According to r2SCAN, a (011)-oriented surface of YPd2Cu6Au4 (Immm, #71) has a surface formation energy of 1.27 J/m2.
According to band alignment in G0W0 (on r2SCAN's bands), the (110) surface of thortveitite-type In2Ge2O7 (C2/m) has a G₀W₀ ionisation potential (IP) of 9.42 eV and a one-shot GW electron affinity at the most stable facet of 4.82 eV.